vdW-DF-C09 predicts that the O_i× defect in hexagonal titanium diboride (supercell size: 24 atoms) has a density of states within about 0.4 eV of the Fermi level of 0.186 states/eV per atom.
EAM (force field) predicts that L10 AuPd (1 1 0) (thickness t = 10.0 Å) has a surface energy of 1.32 J/m².
PBEsol gives Ta3Ge4Si2 (0 0 1) (C2, No. 5) (thickness t = 20.0 Å) a density of states within about 0.2 eV of the Fermi level of 0.544 states/eV per atom.
r2SCAN predicts that wurtzite aluminium arsenide (10-10) (thickness t = 10.4 Å) has an electron affinity of 3.74 eV. When AlAs (zincblende, F-43m) is measured, the electron affinity is 3.5 eV (298 K).
SevenNet-0 (machine-learned potential) predicts that Sn2Mg4SiGeN8 (P1, No. 1) has an energy of formation of -0.65 eV per atom.
PBE+D2 predicts that the (010) surface of PdNiGeSi (Pmn21) (17.1 Å film) has a computed band gap of 0.00 eV.
SCAN gives the As_S defect (next to 3 Cd and 1 Mg) in ordered Mg0.5Cd0.5S (P3m1, No. 156) (1 out of 18) a net spin moment of the cell of 1 μB and a largest spin moment on one atom of 0.287 μB.
revPBE gives intermetallic Ag3Sn (1 0 0) (Pmmn, No. 59) (thickness t = 9.6 Å) a density of states within about 0.2 eV of the Fermi level of 0.270 states/eV per atom.
rev-vdW-DF2 predicts that WHf3Se8 (tungsten hafnium selenide) (Pmm2, No. 25) has a volume of 24.0 Å³ per atom.
PBE gives intermetallic InSn (10-10) (P63/mmc, No. 194) (thickness t = 8.0 Å) a surface energy of 0.31 J/m².
PBE predicts that a freestanding sheet of ZrMo2S6 (zirconium molybdenum sulfide) (Cm, No. 8) (thickness 1 layer) has a density of states within about 0.2 eV of the Fermi level of 0.563 states/eV per atom.
PBEsol+D3(BJ) predicts that the (11-20) surface of AlBN2 (P3m1) (4.3 Å film) (remark: doubtful: it includes the strain energy of another functional's geometry) has a surface energy of 1.96 J/m².
PBEsol predicts that MgCdZn3O5 (magnesium cadmium zinc oxide) (Cm, No. 8) has a density of 5.439 g/cm³, a mean distance to the nearest neighbour of 1.990 Å, a lattice constant a of 17.21 Å, a lattice constant b of 3.283 Å, a lattice constant c of 4.631 Å and a β of the conventional cell of 105.6 °.
r2SCAN+D3(BJ)-ATM+SOC predicts that intermetallic ZrTa (0 1 0) (Cmmm, No. 65) (thickness t = 7.2 Å) has a surface energy of 1.98 J/m².
r2SCAN gives the Pt_Ni× defect in L12 NiPt3 (Pm-3m, No. 221) (supercell size: 32 atoms) (remark: doubtful) a net spin moment of the cell of 1.449 μB.
PBEsol predicts that bcc Fe (Im-3m) has a density of states within about 0.4 eV of the Fermi level of 0.929 states/eV per atom, a spin polarisation near the Fermi level of 35.74 % and a largest spin moment on one atom of 2.129 μB. Measurements on it find an ordered moment of 2.175 μB (α, for Fe, 300 K, spin moment).